We ran PBE+D3 on ordered AlP$_{0.6}$As$_{0.4}$ (I$\bar{4}$m2) and found that its harmonic mean of the directional hole effective masses is 0.326 m0.